At the a learned potential, harmonic, on a structure that the potential relaxed and DFT didn't level, ZnTi3N2 (zinc titanium nitride) in P63/mmc (element: Zn, at: M) shows a wavenumber of the lowest-lying q = 0 optical phonon computed with an ML potential (negative for an unstable mode) of 68 1/cm, a highest zone-centre mode wavenumber from an ML force field neglecting LO/TO splitting of 602 1/cm, a minimum phonon frequency over cell-doubling q-points with a machine-learned interatomic potential (negative values denote imaginary frequencies) of 40 1/cm, a wavenumber of the largest imaginary mode from a machine-learned force field (written as negative, 0 if absent) of 0 1/cm, a maximum phonon frequency (machine-learning potential) of 621 1/cm and an average phonon frequency from a machine-learning interatomic potential of 344 1/cm.
According to DFT (r2SCAN), DyCo3Si2 (dysprosium cobalt silicide) in Imma (remark: 4f moments left out) has a net spin moment of 0.0 Bohr magnetons per atom.
At the derived from AMSET without the carriers' screening of phonons (r2SCAN's bands fitted to HSE06's, with spin-orbit coupling), and from the phonons' Boltzmann equation (r2SCAN+rVV10) level, AgZn2GaS4 in I-42m shows a maximum p-type thermoelectric figure of merit at 600 K (κL scaled from 300 K) of 0.306.
At the Boltzmann equation in r2SCAN+rVV10 level, YInTe2 (yttrium indium telluride) in R-3m shows a proportion of κL due to wave-like phonon tunnelling at 300 K (Boltzmann equation, r2SCAN) of 5.73 % and a mean fractional phonon linewidth at T = 300 K from r²SCAN Boltzmann transport calculations of 3.23 %.